r2SCAN+rVV10 gives Ba1 Mg1 Sb2 Sn1 in Cmc21, orthorhombic a lightness (L*) of 74, an a* coordinate in CIELAB color space of 3, a CIE b* of -2 and a CIELAB chroma C* of 4.
r2SCAN+rVV10 shifted to the HSE06 gap predicts that NH4Cl·NH3 in Pca21 has a refractive index n along [100] at λ = 589 nm of 1.44, a b-axis refractive index at 589 nm of 1.45 and a c-axis refractive index at 589 nm of 1.45.
DFT-r2SCAN gives Pd6Zn2B in Fm-3m (remark: metallic, and in good metals electrons carry most of the heat) a bulk-to-shear modulus ratio of 3.33, a longitudinal sound velocity of 4.80 km/s, a shear wave velocity of 2.22 km/s, a Debye velocity of 2.50 km/s, a θ_Debye of 309 K and a minimum lattice thermal conductivity of 0.88 W m⁻¹ K⁻¹.
DFT-r2SCAN gives HfNiP in P63/mmc a first-neighbor distance r(Ni–P) of 2.14 Å, a first-neighbor distance r(Hf–Ni) of 2.79 Å and a first-neighbor distance r(Hf–P) of 2.79 Å.